compound & symmetry & case & method & remark & result & measured \\
\hline
Sb$_2$SnSr$_2$(100) surface & P4/mbm, #127 & 12.3 Å film & r2SCAN+SOC & - & work function 2.90 eV & - \\
Ag$_5$Al(010) surface & Cmmm, #65 & 12.1 Å film & DFT (PBEsol) & - & surface energy 1.12 J/m2 & - \\
Mo$_3$S$_6$Se$_2$Sn & P3m1, #156 & neutral Vac$_{Mo}$ (site 3 of 3), 36-atom cell, from the pure elements & SG4 & doubtful: it includes the strain energy of another functional's geometry & formation energy 5.85 eV & - \\
alpha-O$_2$Pb & Pbcn, #60 & Nb$_{Pb}$, 25% Nb & DFT (PBEsol) & doubtful & calculated widest gap near the Fermi level 0.379 eV & undoped O2Pb (β, P42/mnm): optical gap 1.7 eV \\
As$_2$GeRb$_2$ & Ibam, #72 & neutral Vac$_{As}$, 30-atom cell, from the pure elements & HSE06 hybrid DFT & doubtful: it includes the strain energy of another functional's geometry & formation energy 1.83 eV & - \\
Br$_6$Ca$_2$Pb & - & neutral Vac$_{Ca}$ in a sheet, 27-atom cell & HSE06 hybrid DFT & - & calculated widest gap near the Fermi level 3.067 eV; calculated gap between filled and empty levels 1.227 eV & - \\
Cs$_2$F$_6$IrK(110) surface & Fm$\bar{3}$m, #225 & 12.8 Å film & HSE06 hybrid DFT & - & mean distance to the nearest neighbour 2.262 Å; distance between the film's outermost nuclei 12.10 Å; shortest distance between two atoms 1.983 Å & - \\
1T-S$_2$Ti & - & Cr$_{Ti}$, 1 in 9 & r2SCAN+rVV10 & - & lattice constant a 3.399 Å; lattice constant c 5.680 Å; mean distance from the doped site to its 6 nearest neighbours 2.399 Å; change in volume per atom -1.744 % & - \\